DFT results

Interstitial Ar in Ta in Im-3m (under 1 bar of Ar, if no compound forms) was studied in r2SCAN+rVV10 on rescaled r2SCAN geometries (remark: not checked against measurements), where its log10 of the solubility in Ar atoms per host atom (100 °C) equals -121.2, its log10 of the solubility in Ar atoms per host atom (400 °C) equals -70.1 and its log10 of the solubility in Ar atoms per host atom (800 °C) equals -46.4. Li_Be–V_O in wurtzite BeO in #186 (charge +1, atom: Li with 3 O at 1.77 to 1.80 Å, part of the defect) was studied in HSE06 ΔSCF on r2SCAN geometries (remark: such values missed their lab check, which had only other elements), where its core-level Li 1s binding-energy shift (relative to Li on Be's site at charge -1) equals 2.47 eV. Within DFT-HSE06, H_i near the SiO2/Si-strained Si0.75Ge0.25(110) interface (0.2 Å into the Si0.75Ge0.25 from interface 1, 1 Si neighbours at charge +1, 1 Si at charge -1) (remark: one site in one model; its rebonding leaves an atom further out short of a bond; its depth differs with its charge) is found to have a net spin moment (charge state -1) of 0.00 μB, a length of the H atom's shortest bond, to Si (charge state -1) of 1.500 Å and an intrinsic atomic orbital (IAO) charge of the H atom (charge state -1) of -0.11 e. The etch step *OH + *OH → *O + H2O(g) (H2O forming from OH and a neighbouring OH; once the site has reacted with 2 HBr) on clean (001) facet of m-ZrO2 (surface unit cell of 1.07 nm²) was studied in ωB97M-V//r2SCAN+rVV10 (remark: not checked against measurements; a higher saddle may lie on the way; the initial surface may have a lower form; the saddle covers only a later part of the step; the surface is metastable, as it has a lower form), where its activation barrier (from the start of the path) equals 0.37 eV and its overall barrier (largest rise from any state to a later one, desorption included) equals 1.57 eV. the gas-phase protolysis Ga(CH3O)2F + CH3OH → Ga(CH3O)3 + HF was studied in ωB97X-D3(BJ), where its Ga-F distance (reacting bond in the first reactant) equals 1.76 Å, its Ga-F Mayer bond order (reacting bond in the first reactant) equals 0.95, its Hirshfeld charge on the Ga in the first reactant equals 0.73 e, its H-O distance (reacting bond in the second reactant) equals 0.96 Å and its H-O Mayer bond order (reacting bond in the second reactant) equals 0.98. As substituting for Si at the coincidence interface of tetragonal MoSi2(110) with two sheets of graphene (one solute atom per 0.71 nm², matched at 4:13 surface cells, rotated by 13.9°, graphene strained by 2.1% and 1.8%) was studied in r2SCAN+rVV10 (remark: not checked against measurements; an idealized interface, with no sites tried inside the graphene), where its free-surface segregation energy from a substitutional site in bulk MoSi2 (negative if bound) (solute on the MoSi2 fracture surface) equals -0.80 eV. Within DFT-r2SCAN, an O atom (bonded to 4 In; 2.74 Å from the defect) at an O vacancy (charge +2; the missing O was bonded to 3 In; nearest metals In at 2.3 Å, In at 2.7 Å, In at 2.8 Å, Zn at 2.9 Å and Zn at 3.0 Å) in amorphous In-Zn oxide (In:Zn = 2:1) (remark: such values missed their lab check; a learned potential made the glass; includes a lasting rearrangement of the glass; the sign means little, as η is near 1) is found to have a quadrupole coupling C_Q of ¹⁷O of -1.86 MHz and a field-gradient asymmetry η of 0.97. An O atom (neighbours Ga at 1.86 Å (which has 5 O), Ga at 1.90 Å (5 O), Zn at 2.02 Å (5 O)) in amorphous mixed oxide of indium, gallium and zinc in the atomic proportions 2:2:1 (no defects, quench #5, broadening = 1 eV, energy calibrated to expt. ZnO peak) was studied in LAK with a full core hole on r2SCAN geometries (remark: such values missed their lab check; a learned potential made the glass), where its onset of the O K-edge absorption (where the cross-section reaches 0.25 Mb) equals 532.26 eV, its centroid of the O K-edge absorption (over 528 to 548 eV) equals 539.04 eV, its peak energy of the O K-edge absorption (1st of 4 peaks) equals 534.7 eV, its peak energy of the O K-edge absorption (2nd of 4 peaks) equals 537.5 eV, its peak energy of the O K-edge absorption (3rd of 4 peaks) equals 541.7 eV and its peak energy of the O K-edge absorption (4th of 4 peaks) equals 546.0 eV. Within harmonic transition-state theory on rev-vdW-DF2, H loss from SiH3N(CH3)2* to give SiH2N(CH3)2* and H* on the Si-terminated (110) facet of Mo3Si already carrying 16.3 O adatoms per nm² (1.35 nm² surface supercell) (remark: this method missed its lab check on clean surfaces' barriers; the surface itself rearranges; the layer rearranges into a lower form than its reference; it may split as it lands; counts from the reactant's rearranged layer; the top may be too high, as its layer is in a higher form than the reactant's; the search may have missed a lower arrangement of the layer; may include a further rebuilding of the surface; may be too fast, as any rise to the separated fragments isn't counted) is found to have a log10 of the forward rate constant in s⁻¹ (200 °C) of -0.1, a log10 of the forward rate constant in s⁻¹ (300 °C) of 2.2 and a log10 of the forward rate constant in s⁻¹ (400 °C) of 3.8. Within r2SCAN+rVV10, the Mo(110)/w-Al0.67Sc0.33N(0001)/Mo(110) capacitor in short circuit (8 cation planes thick, ordered alloy with zigzag chains of the rarer cation, bcc Mo strained to fit the film, abrupt single-domain model, polarized from bottom to top, with one N vacancy in the outermost layer at the bottom interface, one per 83 Å², neutral cell, planes counted from the interface that the polarization points away from) (remark: not checked against measurements) is found to have an out-of-plane polar cation-anion offset in cation plane 1 of 0.51 Å, an out-of-plane polar cation-anion offset in cation plane 2 of 0.51 Å, an out-of-plane polar cation-anion offset in cation plane 3 of 0.51 Å, an out-of-plane polar cation-anion offset in cation plane 4 of 0.52 Å, an out-of-plane polar cation-anion offset in cation plane 5 of 0.52 Å and an out-of-plane polar cation-anion offset in cation plane 6 of 0.52 Å. Within DFT-HSE06, extra O atom at an interstitial site near the amorphous Al2O3/amorphous In3GaZn2O8 interface (located 0.3 Å inside the amorphous Al2O3 layer from interface 1, coordinated by 3 Al at charge 0 and by 3 Al + 1 In at charge -2) (remark: one site in one model; a metastable level; the defect moves or rebonds away from this site; its depth differs with its charge; this method missed its lab check) is found to have a transition level above valence band of amorphous In3GaZn2O8 (-1/-2) of 1.55 eV, a transition level below conduction band of amorphous In3GaZn2O8 (-1/-2) of 0.71 eV, a transition level above valence band of amorphous Al2O3 (-1/-2) of 1.39 eV and a transition level below conduction band of amorphous Al2O3 (-1/-2) of 4.04 eV. The reaction SiH4(g) + H* → SiH3* + H2(g) (exchange with a surface group; the molecule's H atom bonds to the surface group's H atom, and the rest of the molecule stays on the surface) at a surface N atom on H-precovered InN(000-1) (fractional H surface coverage 0.75, slab supercell with 1.30 nm² surface area per side) was studied in r2SCAN+rVV10, where its zero-point correction to the activation barrier (from the adsorbed state) equals -0.16 eV, its zero-point correction to the transition-state energy (relative to the separated reactants) equals -0.13 eV, its zero-point correction to the adsorption energy before reaction equals 0.03 eV and its zero-point correction to the reaction energy (from the separated reactants to the separated products) equals -0.17 eV. Within LDA on r2SCAN+rVV10 geometries, a free-standing (100) film of 6 cation layers cut from cubic (fluorite, Fm-3m) CeO2 (with 3 HF taken up on each face per 29 Å² cell) (remark: not checked against measurements) is found to have a surface energy (mean of both faces, relative to the crystal and free HF at 0 K) of -1.35 J/m², an energy relative to the bulk cubic (fluorite, Fm-3m) phase and free HF at 0 K of -414.9 meV per cation and an energy change from the bare film (per HF taken up, negative if favorable) of -2.002 eV. the aqueous reaction HfF3-OSi(OH)3 + HF (Hf–O cleavage, Hf silicate cluster model) (1 M etchant, 3 more waters treated explicitly, bond from the metal to the incoming group forms first) was studied in r2SCAN-D4/SMD//B3LYP-D4 (remark: this method missed its lab check; the change with temperature is unreliable; the metal has fewer neighbors than in many solids, so may react far more easily than its film; the metal may hold too few waters; ωB97M-V's barriers on metals are below measured ones; forms with a further bridge, which can be much lower, were left out), where its log10 of the Eyring rate per bond in s⁻¹ (80 °C, 1 mol/L of etchant) equals 7.6. Within r2SCAN ΔSCF on r2SCAN+rVV10 geometries, a surface F atom (bonded to Al, and to Zn of the adsorbate; 0.1 Å below the adsorbate-free surface's top heavy atom) beside intact adsorbed ZnEt2 on AlN(0001) surface with three F atoms per four surface Al atoms (adsorption density 1.00 nm⁻²) (remark: its lab check passed, but had no case like this; the slab has an unscreened polarization field; the slab's own field lowers the top's lines by roughly 0.55 eV against the substrate's; at best metastable, as a reacted form is lower; a bond of the surface opens) is found to have a core-level F 1s binding energy (from the vacuum level of the adsorbate-free surface, calibrated to one measured line) of 691.74 eV. Within r2SCAN molecular dynamics, one impact of a neutral 25 eV Ar atom on initially bare Si(100), with buckled dimers (p(2×2)), after adding 8.5 F per nm² (incident along the normal, aimed at a point 0.1 Å from the highest Si atom, on a line that passes 0.78 Å from F 1.4 Å above the top and 0.10 Å from Si at the top, slab at 0 K, depths below the host's highest atom, negative above it) (remark: one trajectory, not a mean) is found to have a depth of the projectile (at 1.2 fs) of -4.48 Å, a depth of the projectile (at 7.1 fs) of -3.83 Å, a depth of the projectile (at 13 fs) of -3.18 Å, a depth of the projectile (at 20.4 fs) of -2.48 Å, a depth of the projectile (at 30.6 fs) of -1.87 Å and a depth of the projectile (at 52.7 fs) of -1.36 Å.